When the Fe₃PtNi₂(100) surface (C2/m, No. 12) (11.5 Å film) is calculated with MACE-MPA-0 (machine-learned potential), the surface energy per unit area is 2.3 J/m^2.
We ran LDA on the zirconium(IV) oxide(100) surface (P4₂/nmc, No. 137) (10.7 Å film) and found that its surface energy per unit area is 1.5 J/m^2. Experiment gives ZrO2 (tetragonal, P42/nmc) a mean surface energy of 0.9 J/m² (powder, nanostructure, surface enthalpy, nanocrystalline, area from XRD crystallite size, oxide melt solution calorimetry).
When the aluminium arsenide(110) surface (10.0 Å film) is calculated with PBE (remark: doubtful: it includes the strain energy of another functional's geometry), the surface energy per unit area is 0.8 J/m^2.
We ran PET-OMat-S (machine-learned potential) on the (10-10) surface of Mg2PtSi (P63/mmc) (11.0 Å film) and found that its surface energy per unit area is 1.3 J/m^2.
When the Ta₄WC₅(100) surface (I4/m, No. 87) (3.5 Å film) is calculated with PBE, the surface energy per unit area is 2.2 J/m^2.
We ran PBEsol on the CuPt-ordered InP₀.₅As₀.₅(112̄0) surface (R3m, No. 160) (8.5 Å film) and found that its surface energy per unit area is 0.6 J/m^2.
We ran PBEsol on the (11-20) surface of In2GaAlSb4 (P3m1) (4.5 Å film) and found that its surface energy per unit area is 0.4 J/m^2.
When the strontium boride(110) surface (Pm3̄m, No. 221) (8.8 Å film) is calculated with PBEsol, the surface energy per unit area is 3.0 J/m^2.
When the (101) surface of CuO (P42/mmc) (7.7 Å film) is calculated with LDA (remark: doubtful: it includes the strain energy of another functional's geometry), the surface energy per unit area is 1.0 J/m^2.
We ran PBEsol on the (11-20) surface of RuIr (P-6m2) (5.4 Å film) and found that its surface energy per unit area is 3.7 J/m^2.
When the (10-10) surface of wurtzite GaP (P63mc) (10.0 Å film) is calculated with r²SCAN, the surface energy per unit area is 0.8 J/m^2. In the lab, GaP (F-43m) shows a surface energy of 0.94 J/m² ((110) face, fracture energy, fracture experiments).
We ran r²SCAN on the rutile-type silicon(IV) oxide(110) surface (11.9 Å film) and found that its surface energy per unit area is 1.4 J/m^2. In experiments on SiO2 (phase not stated), the mean surface energy is 0.307 J/m² (silica).
When the (10-10) surface of wurtzite ZnO (P63mc) (14.2 Å film) is calculated with PBE, the surface energy per unit area is 0.8 J/m^2.
We ran WC on the ferroelectric lithium metaniobate(112̄0) surface (7.7 Å film) (remark: doubtful: it includes the strain energy of another functional's geometry) and found that its surface energy per unit area is 1.3 J/m^2.
We ran PBEsol on the L12 MnNi₃(111) surface (Pm3̄m, No. 221) (4.0 Å film) and found that its surface energy per unit area is 2.4 J/m^2.
We ran LDA on the (111) surface of Ag (Fm-3m) (16.8 Å film) (remark: doubtful: it includes the strain energy of another functional's geometry) and found that its surface energy per unit area is 1.1 J/m^2. In the lab, Ag (Fm-3m) shows a mean surface energy of 1.14 J/m² (crystal-vapor).
We ran PBEsol on the Ag₃Zn(111) surface (Pm3̄m, No. 221) (4.6 Å film) and found that its surface energy per unit area is 0.9 J/m^2.
When the (100) surface of Ti2CSi (Pmn21) (8.9 Å film) is calculated with PBEsol (remark: doubtful: it includes the strain energy of another functional's geometry), the surface energy per unit area is 2.4 J/m^2.
When the Cu₃BrI₂(100) surface (Imm2, No. 44) (8.5 Å film) is calculated with PW91 (remark: doubtful: it includes the strain energy of another functional's geometry), the surface energy per unit area is 0.1 J/m^2.
When the Ba₄In₂S₅Te₂(100) surface (P4/mbm, No. 127) (4.2 Å film) is calculated with PBE, the surface energy per unit area is 0.4 J/m^2.
We ran PBEsol on the thorium oxide selenide(100) surface (P4/nmm, No. 129) (8.0 Å film) and found that its surface energy per unit area is 1.1 J/m^2.
We ran vdW-DF-C09 on the body-centered cubic vanadium metal(110) surface (4.2 Å film) and found that its surface energy per unit area is 3.1 J/m^2. Experiment gives V (bcc, Im-3m) a mean surface energy of 2.5 J/m².
When the Ru₃Ga₄(001) surface (C2/m, No. 12) (4.8 Å film) is calculated with r²SCAN (remark: doubtful: it includes the strain energy of another functional's geometry), the surface energy per unit area is 1.5 J/m^2.
When the TeSe(100) surface (C2, No. 5) (5.6 Å film) is calculated with PBE, the surface energy per unit area is 0.3 J/m^2.